Calculations on Mg3Nd in Fm-3m, no. 225 with r2SCAN meta-GGA yield a K_0 of 41 GPa.

With r²SCAN+U+rVV10, we obtain for CuTlRbCl5 in C2/c, no. 15 an energy above the convex hull of 49 meV per atom, a mass density of 3.96 g/cc and a formation energy with SOC of -1.181 eV per atom.